First-principles data

rhombohedral ordered Au3Sn0.5Ge1.5Si3P6 (space group #160), temperature: 300 / Boltzmann equation in the hybrid HSE06 / HSE06-BTE phonon thermal conductivity at room temperature, minimised over all directions 0.38 W/(m K) / max-to-min anisotropy ratio of the phonon thermal conductivity at room temperature from HSE06 BTE calculations 1.60 / mode-averaged phonon linewidth normalized by frequency at room temperature with the HSE06 hybrid functional 6.1 % / off-diagonal share of the lattice thermal conductivity at room temperature in an HSE06 BTE calculation 43.10 %